DFT results

- HgCd2Te2Se (space group Cmc21): DFT-r2SCAN electron-phonon coupling strength calculated with r2SCAN at a hole concentration of 0.1 per atom 0.26, logarithmic average phonon frequency ω_log at 0.1 holes per atom in r2SCAN 5.2 meV, anisotropic Tc at a doping of 0.1 holes per atom (r2SCAN) 0.0 K, r2SCAN superconducting transition temperature at a doping of 0.1 holes per atom 0.0 K